CaSrP$_4$ [C2], at p = 1 GPa by DFT-PBEsol → cell volume per atom 20.8 Å³ per atom
GaCr$_2$VO$_6$ [R3] by CHGNet 0.3.0 (machine-learned potential) (remark: not the ground state) → isotropic shear modulus μ (Hill approximation) 54.17 GPa, Young's modulus E in the Hill approximation 145.7 GPa, elastic tensor component C$_{11}$ 238.7 GPa, elastic tensor component C$_{12}$ 135.7 GPa, elastic tensor component C$_{13}$ 117.0 GPa, elastic tensor component C$_{33}$ 200.3 GPa
chalcopyrite ZnSiAs$_2$, uniaxial strain ∥ [001]: +3.6% by DFT-PBEsol → m$_e$* 0.07 m₀
Mo$_3$VS$_7$Se [P3m1], in the NbMo$_3$S$_7$Se lattice by rVV10 → K$_0$ 47 GPa
La$_2$SiO$_5$ [C2/c], biaxially strained by -1.5% in the (001) plane by r2SCAN+SOC → m$_e$* 0.81 m₀
LaY$_3$Ge$_2$Mo$_2$O$_{16}$ [C2], biaxially strained by -1.5% in the (010) plane by DFT-r2SCAN (remark: doubtful) → hole effective mass (harmonic mean over directions) 4.260 m₀
Zr$_3$TiSSe$_7$ [P3m1], biaxially strained by +1.2% in the (0001) plane by HSE06+D3 → lattice strain perpendicular to the (0001) planes -0.453 %
Ga3AlN4 [P3m1] by GFN1-xTB (tight binding) → cell volume per atom 12.8 Å³ per atom
CoIrMo$_4$Si$_2$ [P$\bar{4}$m2] by PET-OMat-S (machine-learned potential) → heat of formation -0.07 eV per atom
wolframite-type TaGaO$_4$, +2% biaxial strain parallel to (010), zero out-of-plane strain by DFT-PBEsol (remark: doubtful: two programs disagree under PBEsol) → total energy per atom referenced to zero strain 12.65 meV atom⁻¹
Ni$_2$Pt$_5$ [I4/mmm], uniaxial strain ∥ [110]: +1% by DFT-PBEsol → average strain perpendicular to the loading direction -0.398 %
Sn$_3$Y [Cmcm], at p = 2 GPa by DFT-r2SCAN → K$_0$ 70 GPa
cubic TiS$_2$ [Fd$\bar{3}$m], uniaxial strain ∥ [001]: -2.4% by r2SCAN-L → total energy per atom referenced to zero strain 2.365 meV atom⁻¹, applied uniaxial stress (σ > 0 for tension) -1.426 GPa
AgRuF$_6$ [P$\bar{3}$1c], at p = 10 GPa by GW (G₀W₀@HSE06) → theoretical energy band gap 2.91 eV
Ga$_2$MgSe$_4$ [P$\bar{4}$2m] by PET-OMat-S (machine-learned potential) → lowest ω$_{opt}$(Γ) (< 0 if imaginary) 78.45 cm-1
U$_2$PN$_2$ [P$\bar{3}$m1] by DFT-PBEsol → unit-cell parameter a 3.736 Å, c-axis lattice parameter 6.420 Å, mass density 11.45 g/cm³, average nearest-neighbour interatomic distance 2.341 Å [observed: a = 3.805, c = 6.596 Å (Ce2O2S type, neutron diffraction)]
GaInLa$_6$ [P$\bar{6}$m2], at p = 1 GPa by DFT-PBEsol → cell volume per atom 28.9 Å³ per atom
NiGeO$_3$ [R$\bar{3}$] by rigid-ion Morse (force field) → cell volume per atom 9.8 Å³ per atom
Mo2Re2S7Se [P3m1], at 1 GPa by HSE06+D3(BJ) → cell volume per atom 16.6 Å³ per atom
ScNbRu [Pmmm] by r2SCAN-L → cell volume per atom 17.4 Å³ per atom
LiNbO3-type MnTiO$_3$, at p = 5 GPa by LDA+U → net spin moment 0.00 μB per atom
VCu3 [P63/mmc] by DFT (LDA) (remark: not the ground state; doubtful: it includes the strain energy of another functional's geometry) → heat of formation 0.27 eV per atom
Zr4IrZn3 [Pmmm] by DFT-PBEsol (remark: without LO-TO splitting) → highest optical phonon frequency at Γ 249 cm-1
InAl$_3$Ru$_2$Ag [Amm2], biaxially strained by +2.4% in the (001) plane by DFT-r2SCAN → cell volume per atom 15.8 Å³ per atom
YFe4Cu3O12 [Im-3], spins parallel by DFT-PBEsol → DOS within ~0.4 eV of E$_F$ 0.652 states/eV per atom, near-E$_F$ spin polarization -26.84 %, largest on-site spin moment 1.555 Bohr magnetons
B2 NiMn [Pm$\bar{3}$m] by DFT-r2SCAN → net spin moment 2.39 μB per atom
Al$_8$NiTa$_2$Ti [Fmmm], ordering with Fmmm symmetry, 80% of pairs unlike by PET-OMat-S (machine-learned potential) → total-energy difference E − E(ordered Pmm2) 37.63 meV atom⁻¹
Al$_5$Ru$_6$Si [Cmmm] by HSEsol → theoretical energy band gap 0.00 eV
AgPt$_4$Ba [F$\bar{4}$3m] by PET-OMat-S (machine-learned potential) (remark: without LO-TO splitting) → highest optical phonon frequency at Γ 188 cm-1
Co$_3$PuC [Pm$\bar{3}$m] by DFT (LDA) → lowest ω$_{opt}$(Γ) (< 0 if imaginary) -41.91 cm-1
Au$_4$S$_3$ [I4$_1$/amd], in the Cu$_4$S$_3$ lattice by DFT-r2SCAN → DOS within ~0.4 eV of E$_F$ 0.392 states/eV per atom
Ni$_2$PdTiGe$_2$ [P4mm] by DFT-PBEsol → elastic tensor component C$_{13}$ 149.0 GPa, elastic tensor component C$_{33}$ 265.8 GPa, elastic tensor component C$_{44}$ 33.78 GPa, largest on-site spin moment 0.056 Bohr magnetons, Poisson's ratio (Voigt–Reuss–Hill average) 0.386, polycrystalline longitudinal sound velocity 5.146 km/s